First-principles data

RbAgF₄ (space group I4/mcm) by r²SCAN → electron density of states mass 11 m_e, effective density of conduction states at 300 K 9.5e+20 per cm³, distance to the next conduction band 0.00 eV, hole mass 6.6 m_e, hole density of states mass 6.5 m_e, effective density of valence states at 300 K 4.1e+20 per cm³
C₃₀H₃₆N₂O₂ (space group P1̄) by r²SCAN+rVV10 → electron density of states mass 3.2 m_e, effective density of conduction states at 300 K 1.5e+20 per cm³, distance to the next conduction band 1.14 eV, hole mass 5.1 m_e, hole density of states mass 4.6 m_e, effective density of valence states at 300 K 2.5e+20 per cm³
CsRa₂Cr₂F₁₁ (space group I4/mmm) by r²SCAN+U → electron density of states mass 4.7 m_e, effective density of conduction states at 300 K 2.6e+20 per cm³, distance to the next conduction band of its spin 0.21 eV, hole density of states mass 29 m_e, effective density of valence states at 300 K 4e+21 per cm³, distance to the next valence band of its spin 0.00 eV
Nb2VO6 (space group P42/mnm) by r²SCAN+U → electron density of states mass 4.4 m_e, effective density of conduction states at 300 K 2.3e+20 per cm³, distance to the next conduction band of its spin 0.05 eV, hole mass 4.2 m_e, hole density of states mass 6.2 m_e, effective density of valence states at 300 K 3.9e+20 per cm³
CoCl2·2H2O (space group C2/m) by r²SCAN+U+rVV10 → electron density of states mass 29 m_e, effective density of conduction states at 300 K 4e+21 per cm³, distance to the next conduction band of its spin 0.51 eV, hole mass 1.6 m_e, hole density of states mass 5.9 m_e, effective density of valence states at 300 K 3.6e+20 per cm³
Li₂Ce₂O₂TeSe (space group P4mm) by r²SCAN → electron density of states mass 2.4 m_e, effective density of conduction states at 300 K 9.4e+19 per cm³, distance to the next conduction band of its spin 0.07 eV, distance to the conduction bottom of the other spin 0.62 eV, hole mass 23 m_e, hole density of states mass 8.7 m_e
Li₂Sr₄Si₄ON₈ (space group P4/mnc) by r²SCAN → electron density of states mass 0.70 m_e, effective density of conduction states at 300 K 1.5e+19 per cm³, distance to the next conduction band 0.28 eV, hole mass 1.2 m_e, hole density of states mass 3.2 m_e, effective density of valence states at 300 K 1.5e+20 per cm³
Cu₂CdSiSe₂S₂ (space group C2) by r²SCAN → electron density of states mass 0.17 m_e, effective density of conduction states at 300 K 1.7e+18 per cm³, distance to the next conduction band 0.92 eV, hole mass 0.99 m_e, hole density of states mass 1.7 m_e, effective density of valence states at 300 K 5.4e+19 per cm³
KPuH₂Br₈ (space group P1̄) by r²SCAN+rVV10 → electron density of states mass 22 m_e, effective density of conduction states at 300 K 2.6e+21 per cm³, distance to the next conduction band of its spin 0.12 eV, hole mass 4.6 m_e, hole density of states mass 7.4 m_e, effective density of valence states at 300 K 5e+20 per cm³
C12H12N4S2 (space group P21/c) by r²SCAN+rVV10 → electron density of states mass 2.8 m_e, effective density of conduction states at 300 K 1.2e+20 per cm³, distance to the next conduction band 0.00 eV, hole mass 3.3 m_e, hole density of states mass 4.6 m_e, effective density of valence states at 300 K 2.5e+20 per cm³
ordered spinel Li₂NiMn₃O₈ by r²SCAN+U → electron density of states mass 1.6 m_e, effective density of conduction states at 300 K 5.2e+19 per cm³, distance to the next conduction band of its spin 0.00 eV, distance to the conduction bottom of the other spin 0.68 eV, hole mass 16 m_e, hole density of states mass 19 m_e
CsCr₂Cl₆ (space group P3̄1m) by r²SCAN+U+rVV10 → electron density of states mass 11 m_e, effective density of conduction states at 300 K 9.6e+20 per cm³, distance to the next conduction band of its spin 0.49 eV, distance to the conduction bottom of the other spin 2.15 eV, hole mass 14 m_e, hole density of states mass 9.4 m_e
ordered Ga₀.₅Al₀.₅Sb (space group P4̄m2) by r²SCAN+rVV10 → electron density of states mass 0.23 m_e, effective density of conduction states at 300 K 2.8e+18 per cm³, distance to the next conduction band 0.89 eV, hole mass 0.33 m_e, hole density of states mass 1.0 m_e, effective density of valence states at 300 K 2.6e+19 per cm³
Na₃CuTi₂S₆ (space group C2/m) by r²SCAN → electron density of states mass 6.6 m_e, effective density of conduction states at 300 K 4.2e+20 per cm³, distance to the next conduction band 0.00 eV, hole mass 1.1 m_e, hole density of states mass 1.8 m_e, effective density of valence states at 300 K 6e+19 per cm³
Ag₂USb₂S₆ (space group C2/m) by r²SCAN → electron density of states mass 9.5 m_e, effective density of conduction states at 300 K 7.4e+20 per cm³, distance to the next conduction band of its spin 0.03 eV, hole mass 1.7 m_e, hole density of states mass 1.9 m_e, effective density of valence states at 300 K 6.3e+19 per cm³
weberite-type La₃TaO₇ by r²SCAN → electron density of states mass 5.7 m_e, effective density of conduction states at 300 K 3.4e+20 per cm³, distance to the next conduction band 0.29 eV, hole mass 2.2 m_e, hole density of states mass 3.0 m_e, effective density of valence states at 300 K 1.3e+20 per cm³
Tl₂Ni(SO₄)₂·6H₂O (space group P2₁/c) by r²SCAN+U → electron density of states mass 3.5 m_e, effective density of conduction states at 300 K 1.6e+20 per cm³, distance to the next conduction band of its spin 0.00 eV, distance to the conduction bottom of the other spin 0.29 eV, hole mass 8.2 m_e, hole density of states mass 8.3 m_e
C₇H₄N₄O₃Zn (space group P2₁/c) by r²SCAN+rVV10 → electron density of states mass 3.2 m_e, effective density of conduction states at 300 K 1.4e+20 per cm³, distance to the next conduction band 0.00 eV, hole mass 11 m_e, hole density of states mass 7.1 m_e, effective density of valence states at 300 K 4.8e+20 per cm³
KPbPmBr₆ (space group P3̄1c) by r²SCAN+rVV10 → electron density of states mass 16 m_e, effective density of conduction states at 300 K 1.7e+21 per cm³, distance to the next conduction band 0.00 eV, hole mass 6.7 m_e, hole density of states mass 11 m_e, effective density of valence states at 300 K 9.3e+20 per cm³
K₂SrCr₂O₈ (space group R3̄m) by r²SCAN → electron density of states mass 8.0 m_e, effective density of conduction states at 300 K 5.7e+20 per cm³, distance to the next conduction band 0.10 eV, hole mass 3.1 m_e, hole density of states mass 4.5 m_e, effective density of valence states at 300 K 2.4e+20 per cm³
Li₂EuGeSeS₃ (space group Cm) by r²SCAN → electron density of states mass 0.47 m_e, effective density of conduction states at 300 K 8.2e+18 per cm³, distance to the next conduction band of its spin 1.16 eV, hole density of states mass 42 m_e, effective density of valence states at 300 K 6.8e+21 per cm³, distance to the next valence band of its spin 0.00 eV
Cs₄Pm₃YS₈ (space group R3̄m) by r²SCAN+rVV10 → electron density of states mass 1.2 m_e, effective density of conduction states at 300 K 3.3e+19 per cm³, distance to the next conduction band 0.00 eV, hole mass 0.99 m_e, hole density of states mass 1.9 m_e, effective density of valence states at 300 K 6.8e+19 per cm³
KPaTe₂Cl (space group P2₁/m) by r²SCAN+rVV10 → electron density of states mass 8.7 m_e, effective density of conduction states at 300 K 6.4e+20 per cm³, distance to the next conduction band of its spin 0.04 eV, hole density of states mass 22 m_e, effective density of valence states at 300 K 2.6e+21 per cm³, distance to the next valence band of its spin 0.05 eV
Ba3MnMo2O9 (space group C2) by r²SCAN+U → electron density of states mass 1.9 m_e, effective density of conduction states at 300 K 6.6e+19 per cm³, distance to the next conduction band of its spin 0.65 eV, distance to the conduction bottom of the other spin 0.76 eV, hole mass 2.7 m_e, hole density of states mass 4.0 m_e